DFT results

Calculations on AgTe2S4 (C2/m) with r2SCAN+rVV10 yield a plasma energy ħω_p of 0.46 eV, an RMS Fermi velocity of 2.67 ×10⁵ m/s, a bulk resistivity × electron mean free path of 781 ×10⁻¹⁶ Ω m², a min. plasma freq. of 0.35 eV, an ωp,max of 0.59 eV and a best-axis ρλ of 472 ×10⁻¹⁶ Ω m². With r2SCAN meta-GGA, we obtain for La2Ag2In3 (C2/m) a plasma energy ħω_p of 3.40 eV, an RMS Fermi velocity of 4.33 ×10⁵ m/s, a bulk resistivity × electron mean free path of 19.6 ×10⁻¹⁶ Ω m², a min. plasma freq. of 3.06 eV, an ωp,max of 3.81 eV and a best-axis ρλ of 16.6 ×10⁻¹⁶ Ω m². Calculations on Mg2TiPd8 (C2/m) with r2SCAN meta-GGA yield a plasma energy ħω_p of 3.04 eV, an RMS Fermi velocity of 3.08 ×10⁵ m/s, a bulk resistivity × electron mean free path of 20.0 ×10⁻¹⁶ Ω m², a min. plasma freq. of 2.40 eV, an ωp,max of 3.38 eV and a best-axis ρλ of 17.6 ×10⁻¹⁶ Ω m². With r2SCAN meta-GGA, we obtain for Ba2Pd6GaAs (R-3m) a plasma energy ħω_p of 0.91 eV, an RMS Fermi velocity of 2.35 ×10⁵ m/s, a bulk resistivity × electron mean free path of 175 ×10⁻¹⁶ Ω m², a min. plasma freq. of 0.76 eV, an ωp,max of 0.98 eV and a best-axis ρλ of 159 ×10⁻¹⁶ Ω m². Calculations on Ge3As2Te6 (R3m) with r2SCAN+rVV10 yield a plasma energy ħω_p of 1.33 eV, an RMS Fermi velocity of 4.92 ×10⁵ m/s, a bulk resistivity × electron mean free path of 145 ×10⁻¹⁶ Ω m², a min. plasma freq. of 0.86 eV, an ωp,max of 1.52 eV and a best-axis ρλ of 114 ×10⁻¹⁶ Ω m². With r2SCAN meta-GGA, we obtain for La4IrGa12 (Im-3m) a plasma energy ħω_p of 3.51 eV, an RMS Fermi velocity of 5.58 ×10⁵ m/s and a bulk resistivity × electron mean free path of 24.0 ×10⁻¹⁶ Ω m². Calculations on Pu2I5 (C2/c) with r2SCAN+U yield a plasma energy ħω_p of 0.27 eV, an RMS Fermi velocity of 0.31 ×10⁵ m/s, a bulk resistivity × electron mean free path of 230 ×10⁻¹⁶ Ω m², a min. plasma freq. of 0.15 eV, an ωp,max of 0.39 eV and a best-axis ρλ of 122 ×10⁻¹⁶ Ω m². Calculations on Hf4InAl (C2/m) with r2SCAN meta-GGA yield a plasma energy ħω_p of 3.30 eV, an RMS Fermi velocity of 4.36 ×10⁵ m/s, a bulk resistivity × electron mean free path of 21.7 ×10⁻¹⁶ Ω m², a min. plasma freq. of 2.32 eV, an ωp,max of 4.40 eV and a best-axis ρλ of 14.2 ×10⁻¹⁶ Ω m². Calculations on Rb2Mo9S11 (R-3c) with r2SCAN meta-GGA yield a plasma energy ħω_p of 1.27 eV, an RMS Fermi velocity of 1.69 ×10⁵ m/s, a bulk resistivity × electron mean free path of 55.3 ×10⁻¹⁶ Ω m², a min. plasma freq. of 1.22 eV, an ωp,max of 1.37 eV and a best-axis ρλ of 47.6 ×10⁻¹⁶ Ω m². Calculations on HfTi2NiRh2Al3 (Amm2) with r2SCAN meta-GGA yield a plasma energy ħω_p of 1.54 eV, an RMS Fermi velocity of 2.69 ×10⁵ m/s, a bulk resistivity × electron mean free path of 58.1 ×10⁻¹⁶ Ω m², a min. plasma freq. of 0.81 eV, an ωp,max of 2.38 eV and a best-axis ρλ of 25.2 ×10⁻¹⁶ Ω m². With r2SCAN+rVV10, we obtain for Ga2GeSb (I-42d) a plasma energy ħω_p of 5.04 eV, an RMS Fermi velocity of 7.18 ×10⁵ m/s, a bulk resistivity × electron mean free path of 15.7 ×10⁻¹⁶ Ω m², a min. plasma freq. of 4.98 eV, an ωp,max of 5.16 eV and a best-axis ρλ of 15.0 ×10⁻¹⁶ Ω m². With r2SCAN meta-GGA, we obtain for Zr5MnFe4 (P4/mmm) a plasma energy ħω_p of 2.79 eV, an RMS Fermi velocity of 2.85 ×10⁵ m/s, a bulk resistivity × electron mean free path of 19.6 ×10⁻¹⁶ Ω m², a min. plasma freq. of 2.17 eV, an ωp,max of 3.05 eV and a best-axis ρλ of 16.3 ×10⁻¹⁶ Ω m². With r2SCAN meta-GGA, we obtain for Sr2PtGeN (P2_1/m) a plasma energy ħω_p of 3.01 eV, an RMS Fermi velocity of 4.72 ×10⁵ m/s, a bulk resistivity × electron mean free path of 27.6 ×10⁻¹⁶ Ω m², a min. plasma freq. of 1.22 eV, an ωp,max of 4.71 eV and a best-axis ρλ of 12.1 ×10⁻¹⁶ Ω m². With r2SCAN meta-GGA, we obtain for Ti3Rh2Ga3 (P-62m) a plasma energy ħω_p of 2.55 eV, an RMS Fermi velocity of 3.01 ×10⁵ m/s, a bulk resistivity × electron mean free path of 25.1 ×10⁻¹⁶ Ω m², a min. plasma freq. of 1.99 eV, an ωp,max of 3.40 eV and a best-axis ρλ of 15.3 ×10⁻¹⁶ Ω m². Calculations on Hf4GaAlC2 (P-6m2) with r2SCAN meta-GGA yield a plasma energy ħω_p of 4.21 eV, an RMS Fermi velocity of 6.36 ×10⁵ m/s, a bulk resistivity × electron mean free path of 18.4 ×10⁻¹⁶ Ω m², a min. plasma freq. of 2.01 eV, an ωp,max of 4.96 eV and a best-axis ρλ of 13.7 ×10⁻¹⁶ Ω m². With r2SCAN meta-GGA, we obtain for Ti4BBi2 (I4/m) a plasma energy ħω_p of 1.84 eV, an RMS Fermi velocity of 2.18 ×10⁵ m/s, a bulk resistivity × electron mean free path of 34.2 ×10⁻¹⁶ Ω m², a min. plasma freq. of 1.53 eV, an ωp,max of 2.33 eV and a best-axis ρλ of 20.7 ×10⁻¹⁶ Ω m².